Compound; Space group; System; Functional; Remark; Result
ordered Al₂Te₁.₅Se₁.₅; Cm, #8; -; GGA-PBEsol; -; hole eff. mass (directional harmonic avg.) 0.490 m_e
H2 I1 La1; R3̄m, #166; -; PBEsol+D3(BJ); -; "hole eff. mass (directional harmonic avg.) 0.670 m_e; arithmetic mean of the Voigt and Reuss shear moduli 26.71 GPa; Young's modulus E in the Hill approximation 65.90 GPa; single-crystal elastic constant C11 108.9 GPa; single-crystal elastic constant C12 29.96 GPa"
Cl6 Nb1 Rb1; C2/m, #12; at the lattice parameters of RbVCl₆; GGA-PBEsol; -; hole eff. mass (directional harmonic avg.) 1.065 m_e
Bi1 In1 Se6 Zn3; R3, #146; -; vdW-DF2; doubtful; hole eff. mass (directional harmonic avg.) 0.697 m_e
Ga7AlTe2Se6; P3m1; -; AK13; -; hole eff. mass (directional harmonic avg.) 0.647 m_e
F6 Li1 Pb1 Rb1; P312, #149; -; HSE; doubtful; hole eff. mass (directional harmonic avg.) 6.095 m_e
alpha-CdP₂; -; +2% (100) biaxial strain; r²SCAN; -; "hole eff. mass (directional harmonic avg.) 0.545 m_e; strain energy per atom 5.182 meV per atom; ⟨σ_∥⟩ (tension positive) 1.868 GPa"
Cd2Mg6S5Te3; P3m1; -1% biaxial strain in the (0001) plane; r²SCAN+rVV10; -; hole eff. mass (directional harmonic avg.) 0.372 m_e
ordered PbZr₀.₅Ti₀.₅O₃; Fm3̄m, #225; -; r²SCAN; -; hole eff. mass (directional harmonic avg.) 0.479 m_e
O4 P1 Sc1; Cmcm, #63; -; GGA-PBEsol; doubtful; hole eff. mass (directional harmonic avg.) 1.790 m_e
Ba4 Ge3 O10; I4/mmm, #139; -; GGA-PBEsol; doubtful; hole eff. mass (directional harmonic avg.) 1.331 m_e
C5H8NO3PS; P21/c; at 4.5 GPa; TASK; -; hole eff. mass (directional harmonic avg.) 3.550 m_e
ordered Sc₀.₅Al₀.₅N; Cm, #8; -; r²SCAN; -; hole eff. mass (directional harmonic avg.) 0.369 m_e
Mg1 N2 Ti1; P3m1, #156; -; GGA-PBEsol; doubtful; hole eff. mass (directional harmonic avg.) 0.493 m_e
K2Sn4SeS7; P1; +3% biaxial strain in the (010) plane, other dimensions held; r²SCAN; doubtful; hole eff. mass (directional harmonic avg.) 2.804 m_e
Cl4 In2 K1 Tl1; P2/m, #10; -; GGA-PBEsol; doubtful; hole eff. mass (directional harmonic avg.) 0.351 m_e